F-43m ZnSe(110) on Pm-3m KMgH3(110) by r²SCAN+rVV10 => work of separation 0.980 J/m², shortest distance across 1.70 Å, interface dipole 1.69 eV
FeRh(110) grown on TiS₂(0001) by r²SCAN+rVV10 (remark: this method failed a lab check: work of separation) => work of separation 1.78 J/m²
CdSe₀.₃₇₅S₀.₆₂₅/Ga₀.₈₇₅Al₀.₁₂₅Sb, pseudomorphic on InAs(110) by HSE06 + spin-orbit coupling (remark: this method failed a lab check: barrier for electrons) => electron barrier from the first layer into the second 0.868 eV
MgAg(110) grown on Si₃Ge(112) [diamond structure (110)] by r²SCAN+rVV10 (remark: this method failed a lab check: work of separation) => work of separation 2.09 J/m²
KHgF₃(110)/SnTe(110) by r²SCAN+rVV10 with HSE06 band edges => valence offset (film less substrate) -2.29 eV, conduction offset (film less substrate) -0.373 eV
orthorhombic ordered Bi₂Se₁.₅S₁.₅ in Pmc2₁, orthorhombic, (010) facet by r²SCAN+D4 => surface energy 0.4 J/m²
Al₀.₆P₀.₄O₁.₉/GaN heterojunction by dielectric-dependent PBE0 (remark: a learned potential made the glass) => calculated insulator gap 8.62 eV
ZnTi4N3 in P63/mmc by r²SCAN => formation energy -1.5 eV per atom
Pnma PtSi(100) on Fd-3m HfMo2(100) by r²SCAN+rVV10 => work of separation 4.61 J/m², shortest distance across 2.49 Å, contact potential 1.26 eV
Hf₃Ge₂(111)/YPtSb(110) by r²SCAN+rVV10 with HSE06 band edges (remark: this method failed a lab check: a barrier's change between two metals on one substrate) => electron barrier 0.684 eV, hole barrier -0.0413 eV
KCl(110)/CuInTe₂(110), coincidence cell 2 by r²SCAN+rVV10 with HSE06 band edges => valence offset (film less substrate) -3.84 eV, conduction offset (film less substrate) 1.92 eV
P-6m2 MoP(10-11) on Pmn21 AgCd2GaS4(010) by r²SCAN+rVV10 (remark: this method failed a lab check: work of separation) => work of separation 1.48 J/m²